Pd2GaAl4 [#166]
functional: DFT (r2SCAN)
electron occupation of the 3p subshell per aluminum atom: 2.0
occupied Al 3p band centre relative to E_F: -3.42 eV

Y3MnIr8 [#160]
functional: DFT (r2SCAN)
heat of formation: -0.68 eV/atom

RbHg2VBr8 [#2]
functional: r2SCAN+rVV10
conduction-band density-of-states effective mass: 14 m_0
CB effective density of states at 300 K: 1.3e+21 per cm³
energy difference from the first conduction band to the next with the same spin: 0.77 eV
effective mass of holes: 6.1 m_0
hole DOS mass m_dh: 4.3 m_0
N_V (300 K): 2.2e+20 per cm³

Ca3Pd7Bi4 [C2/m]
functional: DFT (r2SCAN)
electron occupation of the 4d subshell per palladium atom: 9.5
occupied Pd 4d band centre relative to E_F: -2.84 eV
electron occupation of the 6s subshell per bismuth atom: 1.8
occupied Bi 6s band centre relative to E_F: -11.33 eV
electron occupation of the 6p subshell per bismuth atom: 3.6
occupied Bi 6p band centre relative to E_F: -3.26 eV

YIr4In [#216]
functional: DFT (r2SCAN)
average volume per atom: 17.4 Å³/atom

Cs2NaBP2 [#12]
functional: r2SCAN+rVV10
average volume per atom: 31.2 Å³/atom

Yb2Co3O8 [#5]
functional: r2SCAN+U
heat of formation: -2.03 eV/atom

Sc13Co2 [P-1]
functional: DFT (r2SCAN)
Sc 3d partial density of states at the Fermi level per eV per Sc atom: 0.85
Co 3d partial density of states at the Fermi level per eV per Co atom: 0.34

CaPd15Bi4 [P4/mmm]
functional: DFT (r2SCAN)
reflectance (λ = 450 nm): 62 %
reflectance (λ = 550 nm): 64 %
reflectance (λ = 633 nm): 66 %
reflectance (λ = 650 nm): 66 %

Cs2KFeF6 [Fm-3m]
functional: r2SCAN+U
heat of formation: -2.98 eV/atom

Zr6IrZn [#148]
functional: DFT (r2SCAN)
electron occupation of the 4d subshell per zirconium atom: 3.2
occupied Zr 4d band centre relative to E_F: -1.55 eV
electron occupation of the 5d subshell per iridium atom: 7.9
occupied Ir 5d band centre relative to E_F: -3.06 eV
electron occupation of the 3d subshell per zinc atom: 9.9
occupied Zn 3d band centre relative to E_F: -6.90 eV

Sc5O2 [C2/c]
functional: DFT (r2SCAN)
elastic modulus c46: 2.5 GPa